According to DFT (r2SCAN), alpha-Mg3Bi2 (P-3m1) has a lowest ω_opt(Γ) (< 0 if imaginary) of 57.40 1/cm.

According to SevenNet-0 (machine-learned potential), Ni5PtFe2 (Pmmm) has a bulk modulus B_0 of 183 GPa.